## Cu2InAlTe4 in I-4, (102) surface
r2SCAN+rVV10 results
surface energy γ: 0.54 J m-2

## Ta3In intermetallic in Fm-3m, no. 225, (331) surface plane
DFT (r2SCAN) results
surface energy γ: 2.18 J m-2

## RuZn4 intermetallic in I4/m, no. 87, (110) surface plane
DFT (r2SCAN) results
surface energy γ: 1.13 J m-2

## La3Ni4Al7 intermetallic in C2/m, no. 12, (10-1) surface plane, another termination, nonmagnetic calculation
r2SCAN+rVV10 results
surface energy γ: 1.38 J m-2